Simulation summary

Calculations on the reaction 1/2 F2(g) → F(surface) on F/Al(110) with 17.8 F atoms nm⁻² adsorbed on the originally clean surface (0.90 nm² cell) with rev-vdW-DF2//r2SCAN+rVV10 (remark: r2SCAN+rVV10 missed its lab check; a rebuilt layer, which a real surface needn't reach) yield a coverage-averaged reaction energy, 0 → this coverage of -4.61 eV and a mean differential reaction energy over the coverage step from 13.3 per nm² to this coverage of -4.71 eV. Calculations on the reaction 1/2 F2(g) → F(surface) on initially bare Si0.5Ge0.5(100), with buckled dimers (p(2×2)), after adsorbing 13.1 F per nm² (1.23 nm² cell) with (RPA+rSE)@PBEsol//r2SCAN+rVV10 (remark: r2SCAN+rVV10 missed its lab check on metals; a rebuilt layer, which a real surface needn't reach; one random arrangement of the alloy) yield a coverage-averaged reaction energy, 0 → this coverage of -4.33 eV. With RPBE//r2SCAN+rVV10, we obtain for the reaction HCl(g) → HCl(surface, split or whole) on hydroxylated α-quartz SiO₂(0001) (9.7 geminal silanols/nm²) after adsorption of 1.4 HCl/nm² (1.44 nm² cell) (remark: not checked against measurements) a coverage-averaged reaction energy, 0 → this coverage of -0.01 eV and a mean differential reaction energy over the coverage step from 0.7 per nm² to this coverage of -0.01 eV. Calculations on the reaction HBr(g) → Br(surface) + 1/2 H2(g) on Br/Cu(100) with 1.0 Br atoms nm⁻² adsorbed on the originally clean surface (1.01 nm² cell) with r2SCAN+rVV10 (remark: this method missed its lab check) yield a coverage-averaged reaction energy, 0 → this coverage of -1.85 eV.